a-SiO2 (4.1 OH/nm²), reaction GeH4 → GeH3* + H* (with the H going to the surface's O, opening one of the surface's Si-O bonds), supercell area of 1.45 nm² | optB88-vdW//r2SCAN+rVV10 (remark: r2SCAN+rVV10 missed its lab check on barriers; one patch of a glass that a learned potential made; the reference surface relaxed to a lower form; the slab has a lower form) | activation barrier (from the adsorbed state) 2.47 eV | transition-state energy (relative to the separated reactants) 2.04 eV
fluorinated (-111) surface of monoclinic HfO2 with 18.3 F atoms per nm², ligand transfer F* + SiCl2(CH3)2 → Cl* + SiFCl(CH3)2, which hands Cl to a top Hf atom (originally bonded to 5 F and 3 O), cell area 1.31 nm² | RPBE//r2SCAN+rVV10 (remark: r2SCAN+rVV10 missed its lab check on barriers; a lower path may exist; the starting site has a lower form; the surface is metastable, as it has a lower form) | activation barrier (from the adsorbed state) 1.94 eV | transition-state energy (relative to the separated reactants) 2.27 eV | reverse barrier (from an intermediate) 0.63 eV
hydrogen-terminated silicon (111) with one Si-H bond per top-layer atom, etch step (*Si)GeHCl2 + HF(g) + H2O(g) → *SiH + GeHCl2F(g) + H2O(g) (HF breaking the last Ge-Si back bond, with H2O as the proton's relay), in-plane cell area of 1.15 nm² | rev-vdW-DF2//r2SCAN+rVV10 (remark: r2SCAN+rVV10 missed its lab check on barriers) | activation barrier (from the adsorbed state) 2.05 eV | transition-state energy (relative to the separated reactants) 1.23 eV | reverse barrier (from the adsorbed products) 1.56 eV
amorphous Si3N4 with 4.3×10¹⁴ cm⁻² NH2 and 4.3×10¹⁴ cm⁻² NH, reaction N-H* + SiMe2(tBu)(NMe2) → N-SiMe2(tBu)* + HNMe2 (SiMe2(tBu)(NMe2) = (tert-butyl)(dimethylamino)dimethylsilane), supercell area of 1.16 nm² | optB88-vdW//r2SCAN+rVV10 (remark: r2SCAN+rVV10 missed its lab check on barriers; its edge-sharing tetrahedra may be unusually reactive; one patch of a glass that a learned potential made; the slab has a lower form) | activation barrier (from the adsorbed state) 1.57 eV | transition-state energy (relative to the separated reactants) 0.71 eV
clean (110) surface of tungsten, reaction C4H7O* → C3H7* + CO* at a full inhibitor layer of butanoic acid (bound by nPrCOOH → C4H7O* + O* + ½ H2; 4.0 per nm²), supercell area of 1.48 nm² | RPBE//r2SCAN+rVV10 (remark: r2SCAN+rVV10 missed its lab check on layers' densities and losses) | activation barrier 1.95 eV
a-SiO_x with x = 1.75 (simulation cell: Si40O70), reaction Si-Si + HF → Si-F + H-Si of one molecule with one Si-Si bond, at the bond with the most stable TS found | r2SCAN+rVV10 (remark: barely checked against measurements; the glass is a bond-switching model; probably about 0.2 eV too low, to judge by coupled cluster on molecules; a higher saddle may lie on the way) | activation barrier (from the molecule's lowest state beside the bond) 1.51 eV
Si0.5Ge0.5(100)-(2×1) with one H per dimer atom, etch step (*Ge)GeF3 + HF(g) → *GeH + GeF4(g) (HF breaking the last Ge-Ge back bond; once the site has reacted with 2 HF), cell area 1.22 nm² | r2SCAN+rVV10 (remark: this method missed its lab check on barriers; a lower path may exist; one random arrangement of the alloy) | activation barrier (from the adsorbed state) 2.07 eV | transition-state energy (relative to the separated reactants) 1.63 eV | reverse barrier (from the adsorbed products) 1.58 eV
a-Al2O3 (7.2 OH/nm²), reaction O-H* + Zr(NMe2)4 → O-Zr(NMe2)3* + HNMe2 (Zr(NMe2)4 = tetrakis(dimethylamido)zirconium), supercell area of 1.11 nm² | rev-vdW-DF2//r2SCAN+rVV10 (remark: r2SCAN+rVV10 missed its lab check on barriers; crowded by its periodic images; includes a surface proton's move; one patch of a glass that a learned potential made; the slab has a lower form) | activation barrier (from the adsorbed state) 0.16 eV
AlN(0001) with 3 NH2 + 1 NH3 per four top-layer Al atoms, one on each, etch step *Al + *NH2 + HF(g) → *Al-F + NH3(g) (HF turning NH2 into NH3), in-plane cell area of 1.00 nm² | RPBE//r2SCAN+rVV10 (remark: not checked against measurements; a higher saddle may lie on the way; the polar slab has an unscreened field; the saddle covers only a later part of the step) | activation barrier (from the start of the path) 2.00 eV | transition-state energy (relative to the separated reactants) 1.50 eV
Si2N2O (amorphous, surface groups per nm²: 1.7 NH2, 3.4 OH, 3.4 NH), etch step (*NH)2(*O)Si(OH) + HF(g) → (*NH)(*O)SiF(OH) + *NH2 (HF breaking the Si-N back bond, with a neighbouring group of the surface as the proton's relay), Si center, neighbors before reaction O (1.62 Å), O (1.66 Å), N (1.70 Å) and N (1.73 Å), scission of the 1.70 Å bond, 1.18 nm² cell | HSE06-D3(BJ)//r2SCAN+rVV10 (remark: r2SCAN+rVV10 missed its lab check on barriers; a higher saddle may lie on the way; its edge-sharing tetrahedra may be unusually reactive; one patch of a glass that a learned potential made; one site of one small amorphous model; the surface is metastable, as it has a lower form) | activation barrier (from the adsorbed state) 1.63 eV | transition-state energy (relative to the separated reactants) 0.81 eV | reverse barrier (from an intermediate) 0.73 eV | overall barrier (largest rise from any state to a later one) 1.63 eV
Cl-covered Al(111) (5.4 Cl atoms per nm² on the terrace), etch step *AlCl2 + *Cl → AlCl3(g) (the Al is an adatom, and takes Cl from the terrace), cell area 1.10 nm² | rev-vdW-DF2//r2SCAN+rVV10 (remark: not checked against measurements) | activation barrier 0.11 eV | overall barrier (largest rise from any state to a later one, desorption included) 1.01 eV
surface-fluorinated wurtzite ZnO(10-10), θ(F) = 11.9 nm⁻², ligand transfer F* + Hhfac → hfac* + HF, which hands hfac to a top Zn atom (originally bonded to 4 F and 1 O), cell area 1.34 nm² | ωB97M-V//r2SCAN+rVV10 (remark: r2SCAN+rVV10 missed its lab check on barriers; a lower path may exist; the saddle may be that of another motion; the surface is metastable, as it has a lower form; this method's largest rise lies between other states) | activation barrier (from the adsorbed state) 0.39 eV | transition-state energy (relative to the separated reactants) -0.54 eV | reverse barrier (from the adsorbed products) 0.12 eV | overall barrier (largest rise from any state to a later one, desorption included) 0.55 eV
O-covered Pt(111) (0.9 O atoms per nm² on the terrace), etch step *PtO + *O → PtO2(g) (the Pt is an adatom, and takes O from the terrace), cell area 1.07 nm² | r2SCAN+rVV10 (remark: not checked against measurements; its electronic state is in doubt) | activation barrier 0.75 eV | reverse barrier (from the adsorbed products) 0.34 eV | overall barrier (largest rise from any state to a later one, desorption included) 3.00 eV
clean (110)-oriented InP surface, reaction PH2C(CH3)3(g) → PHC(CH3)3* + H* (dissociative adsorption; PHC(CH3)3 goes to the In atom and H to the P atom) at two bonded surface atoms (bare In and bare P), simulation cell of area 1.47 nm² | RPBE//r2SCAN+rVV10 (remark: r2SCAN+rVV10 missed its lab check on barriers) | activation barrier (from the adsorbed state) 1.20 eV | transition-state energy (relative to the separated reactants) 0.93 eV | reverse barrier 0.97 eV
bare TiN(100) slab, reaction hexyne → C6H9* + H* (by C-H scission, with the H going to the surface's N; hexyne = 3-hexyne), supercell area of 1.16 nm² | rev-vdW-DF2//r2SCAN+rVV10 (remark: r2SCAN+rVV10 missed its lab check on barriers) | activation barrier (from the adsorbed state) 1.04 eV | transition-state energy (relative to the separated reactants) 0.29 eV
hydrogen-covered Si(001)-(2×1) surface, apart from the reaction site, with one phosphorus atom in the nearest equivalent top-layer site that has no bond to the reaction site, reaction Cl* + H* → HCl(g) (recombinative desorption) at the two atoms of one dimer (Si-Cl and Si-H), no H on P, 2.36 nm² surface cell | rev-vdW-DF2//r2SCAN+rVV10 (remark: r2SCAN+rVV10 missed its lab check on barriers; a bare dimer is flat rather than buckled in some state; a lower path may exist; no saddle was found) | activation barrier 2.79 eV | overall barrier (largest rise from any state to a later one, desorption included) 2.79 eV